{"compound": "F-terminated Si(100)-(2×1) (one F per dimer atom)", "system": "etch step (*Si)SnF3 + *Si-F → *Si + *Si + SnF4(g) (SnF4 leaving, with a neighbour's F; once the site has reacted with 2 F2; Sn in place of the reacting Si atom), 1.18 nm² supercell", "method": "r2SCAN+rVV10", "remark": "may include the relief of strain in an etched pit", "change in the cell's outward dipole (after the step, with any gaseous product gone, from the surface before the step) [e Å]": 0.34}